{"formula": "Nb substituting for one Ru atom at a depth of 4.3 Å in Al-terminated RuAl(100)", "xc": "r2SCAN+rVV10 on rescaled rev-vdW-DF2 geometries", "remark": "the same calculation in rev-vdW-DF2 missed its lab check on pure metals", "energy to replace one ruthenium atom with niobium using the elemental solids as reservoirs [eV]": 0.45}
{"formula": "CaAg2Ge2", "sg": "#139", "xc": "HSE06", "remark": "not checked against measurements", "(ρ₀λ)_a, constant mean free path [×10⁻¹⁶ Ω m²]": 18.6, "ρ₀λ product along c (constant mean free path approximation) [×10⁻¹⁶ Ω m²]": 12.0, "directionally averaged resistivity–mean free path product, constant-λ approximation [×10⁻¹⁶ Ω m²]": 15.7}
{"formula": "InGaZnO4 with an amorphous structure", "case": "O atom (bonded to 2 In, 1 Ga and 1 Zn; 3.35 Å from the defect) at an O vacancy holding one H (charge +1; as H on metal; the missing O was bonded to 3 In and 1 Ga; nearest metals In at 2.2 Å, Ga at 2.3 Å, In at 2.3 Å, In at 2.7 Å and Ga at 3.6 Å)", "xc": "r²SCAN", "remark": "not checked against measurements; a learned potential made the glass; without the cell's charged background, about 0.2 eV higher per unit of positive charge; with the core hole its sign may differ", "initial-state contribution to the O 1s binding energy shift from the average over O atoms in the defect-free film [eV]": 0.56, "ΔE_B(O 1s, initial state) with respect to the same site in the defect-free cell [eV]": -0.19}
{"formula": "the coherent interface of W(001) with TiN(001)", "case": "matched at 1:1 surface cells, rotated by 0°, TiN strained by 5.9% and 5.9%", "xc": "r2SCAN+rVV10", "remark": "the same calculation in r2SCAN missed its lab check; an idealized interface; the partner is strained, as a thick film wouldn't be; a lower structure may exist", "work of adhesion [J m-2]": 6.16}
{"formula": "OH adlayer on the Si-terminated Mo3Si(110) surface", "case": "1.35 nm² of surface per periodic cell", "xc": "r2SCAN+rVV10//rev-vdW-DF2", "remark": "not checked against measurements; the surface itself rearranges", "average formation energy per adsorbate at a coverage of 11.8 nm⁻², relative to gas-phase H2O and H2 [eV]": -0.93, "average formation energy per adsorbate at a coverage of 14.8 nm⁻², relative to gas-phase H2O and H2 [eV]": -0.83, "average formation energy per adsorbate at a coverage of 20.7 nm⁻², relative to gas-phase H2O and H2 [eV]": -0.65}
{"formula": "gas-phase reaction SeH2 + H2O → SeH(OH) + H2", "xc": "CCSD(T)//PBE0-D3(BJ)", "remark": "not checked against measurements", "enthalpy of reaction at 298 K [kJ mol⁻¹]": 133.5}
{"formula": "amorphous Ga2O3", "case": "Ga atom (neighbours O at 1.85, 1.85, 1.87 and 1.87 Å; nearest metal Ga at 2.89 Å), defect-free, quenched sample 1", "xc": "LAK ΔSCF on r2SCAN geometries", "remark": "not checked against measurements; a learned potential made the glass", "Ga 2p core-level shift (CLS) from the mean Ga binding energy in the pristine film [eV]": 0.29}
{"formula": "a-InGaZnO (In:Ga:Zn = 2:3:1)", "case": "O atom (bonded to 3 Ga; 3.95 Å from the defect) at interstitial H (charge -1; as a hydroxyl; nearest metals Zn at 2.4 Å, In at 2.5 Å, In at 2.5 Å, In at 2.6 Å and In at 2.9 Å)", "xc": "HSE06 on r2SCAN geometries", "remark": "such values missed their lab check; a learned potential made the glass; metals trap two of the electrons, and in HSE06 such forms are almost never as stable as charge +1; includes a lasting rearrangement of the glass", "nuclear quadrupole coupling constant C_Q of ¹⁷O [MHz]": 6.64}